With r2SCAN, for one domain at 0 K, we obtain for LiYMgWN4 (No. 33) a size of the longitudinal piezoelectric coefficient d along c of 204.3 pC/N.
Calculations on KNa2PO4 (No. 33) with r2SCAN, for one domain at 0 K yield a size of the longitudinal piezoelectric coefficient d along c of 6.0 pC/N.
Calculations on BaCdGeS4 (No. 40) with r2SCAN+rVV10, for one domain at 0 K yield a size of the longitudinal piezoelectric coefficient d along c of 0.0 pC/N.
Calculations on NaBaMgGaSe4 (I-4) with r2SCAN, for one domain at 0 K yield a size of the longitudinal piezoelectric coefficient d along c of 0.0 pC/N.
Calculations on rhombohedral perovskite BiAlO3 with r2SCAN, for one domain at 0 K yield a size of the longitudinal piezoelectric coefficient d along c of 17.7 pC/N.
Calculations on ZnSiO3 (No. 161) with r2SCAN, for one domain at 0 K yield a size of the longitudinal piezoelectric coefficient d along c of 12.8 pC/N.
Calculations on MgBe3GeN4 (P3m1) with r2SCAN, for one domain at 0 K yield a size of the longitudinal piezoelectric coefficient d along c of 3.0 pC/N.
With LDA, for one domain at 0 K, we obtain for NdN (No. 186) a size of the longitudinal piezoelectric coefficient d along c of 41.3 pC/N.
With r2SCAN, for one domain at 0 K, we obtain for LiVO3 (No. 161) a size of the longitudinal piezoelectric coefficient d along c of 8.4 pC/N.
With r2SCAN, for one domain at 0 K, we obtain for Ba3Ti2O7 (No. 42) a size of the longitudinal piezoelectric coefficient d along c of 24.0 pC/N.
Calculations on kappa-Ga2O3 (Pna21) with r2SCAN, for one domain at 0 K yield a size of the longitudinal piezoelectric coefficient d along c of 4.6 pC/N.
With r2SCAN, for one domain at 0 K, we obtain for Ba2MoO5 (No. 33) a size of the longitudinal piezoelectric coefficient d along c of 27.7 pC/N.